optPBE-vdW gives orthorhombic Si$_3$N (Cmmm) (at 1.5 gigapascals) an average volume per atom of 27.8 Å^3/atom.
r2SCAN+rVV10 gives a sheet of Hf4Se3Te5 a CBM depth below vacuum of 4.77 eV.
PBEsol predicts that tetragonal Ta$_2$Ru$_4$CoNi (P4/mmm) has an average volume per atom of 13.5 Å^3/atom.
EAM (force field) predicts that cubic TiPdNi$_4$ (F-43m) has a Voigt–Reuss–Hill shear modulus of 64.94 GPa, an isotropic Young's modulus in the Voigt–Reuss–Hill (VRH) scheme of 170.6 GPa, an elastic stiffness c11 of 224.9 GPa, an elastic stiffness c12 of 115.9 GPa, an elastic stiffness c44 of 73.01 GPa and a polycrystalline Poisson's ratio ν (Hill average) of 0.313.
LC-ωPBE predicts that R-phase BiFeO$_3$ (under +1.8% shear between [0001] and [11-20]) has a calculated band gap of 8.56 eV.
r²SCAN gives Ag3P11 (Cm) (+2% biaxial strain in the (100) plane, other dimensions held) a median optical transition energy of 4.198 eV, a strain energy of 6.481 meV atom⁻¹ and a ⟨σ$_∥$⟩ (tension positive) of 2.482 GPa.
r2SCAN+rVV10 gives monoclinic TiMoReTe$_6$ (Cm) a Te-site bond length averaged over the 3 nearest neighbours of 2.728 Å.
MACE-MPA-0 (machine-learned potential) predicts that Mg6Te5Se (C2/m) has an average volume per atom of 25.7 Å^3/atom.
TASK gives C10H4F2O2S (Pnma) (at 3 GPa) a hole conductivity effective mass (directional harmonic mean) of 4.955 m_e.
WC gives monoclinic SnZn$_5$S$_3$TeSe$_2$ (Cm) a m$_e$* of 0.25 m_e.
PBEsol gives cubic TaCoSi (F-43m) a polycrystalline Poisson's ratio ν (Hill average) of 0.265, a v$_L$ (polycrystal) of 6.122 km/s, a polycrystalline transverse sound velocity of 3.462 km/s and a Debye temperature Θ$_D$ from the average sound velocity of 470.6 K.
r²SCAN gives rhombohedral BeCu$_4$S$_5$ (R3m) (+0.5% equibiaxial strain in (11-20)) an average volume per atom of 16.7 Å^3/atom.
MACE-MPA-0 (machine-learned potential) predicts that orthorhombic BaCr$_2$O$_5$ (Pmmn) (+3% uniaxial strain parallel to [001]) (remark: doubtful: this method may have relaxed the cell to another structure than the given one) has a strain energy of 0.528 meV atom⁻¹ and a uniaxial normal stress (compression negative) of 0.276 GPa.
HSE06+D3 gives triclinic WSBr$_4$ (P-1) (at 1 gigapascals) a length of lattice vector a of 6.376 Å, a b lattice parameter of 7.178 Å, a lattice parameter c of 8.315 Å, a mass per unit volume of 5.151 g/cm^3, a mean NN distance of 2.321 Å and a smallest first-neighbour distance of bromine of 2.429 Å. Experimentally, WSBr4 (P21/c) at ambient pressure has a density of 5.06 g/cm³ (single crystal, X-ray density, X-ray diffraction).
r2SCAN+rVV10 predicts that orthorhombic FeC$_4$O$_4$ (Ibam) has an average volume per atom of 13.6 Å^3/atom.
r²SCAN gives monoclinic Sr$_3$CaCd$_4$O$_8$ (Pm) a Cd-site bond length averaged over the 4 nearest neighbours of 2.260 Å.
r²SCAN gives orthorhombic LaCoIr (Imma) (at 5 gigapascals) an average volume per atom of 16.9 Å^3/atom.
GW (G0W0@r2SCAN) gives cubic NaBaHgBi (F-43m) a calculated direct gap E$_g$,dir of 1.238 eV.
PBEsol gives orthorhombic Co$_6$Zn$_3$Al$_2$Ga (Cmmm) a Debye temperature Θ$_D$ from the average sound velocity of 522.5 K.
PBEsol predicts that monoclinic Ru$_7$Ni (P2/m) (at the lattice parameters of Fe$_7$Ni) has a mean NN distance of 2.333 Å and a Ru-site bond length averaged over the 8 nearest neighbours of 2.438 Å.
SevenNet-0 (machine-learned potential) predicts that cubic BaRhSi (P2$_1$3) has an enthalpy of formation of -0.78 eV atom⁻¹.
vdW-DF3-opt1 predicts that distorted-rutile NbO$_2$ (I4$_1$/a) (+0.5% equibiaxial strain in (001)) has a calculated band gap of 0.38 eV. Experimentally, unstrained NbO2 (I41/a) has a band gap of 0.88 eV.
r²SCAN gives WZnSi2 (I-4m2) a lowest zone-center optical phonon frequency (negative if imaginary) of 121.6 cm^-1.
PBEsol predicts that Ga4AlBN6 (P3m1) (remark: doubtful: the cell is unstable against strain in DFT) has a B$_0$ of 205 GPa.